Q: What does PBEsol give for O₄RuW (Cmmm) (1 + 1 superlattice)?
A: The density of states N(E) averaged over approximately EF ± 0.4 eV is 0.480 states/eV per atom, the G_VRH is 114.0 GPa, the isotropic Young's modulus in the Voigt–Reuss–Hill (VRH) scheme is 301.2 GPa, the largest normal-mode wavenumber at the simulation cell's Brillouin-zone center is 773.0 cm⁻¹, the ν_VRH is 0.321 and the longitudinal wave velocity of the polycrystalline aggregate is 6.940 km/s.

Task: estimate the r2SCAN result for Ni₂PdPtSi₂ (P4mm) (1 + 1 superlattice).
Answer: density of states N(E) averaged over approximately EF ± 0.4 eV 0.186 states/eV per atom

Task: estimate the PBEsol result for ZrNbC (P-3m1) (4 + 4 superlattice).
Answer: ΔHf -0.58 eV per atom

Q: What does PBEsol give for Ru6Co4CuNi (P3m1) (1 + 1 superlattice)?
A: The magnetic moment is 0.57 μB per atom.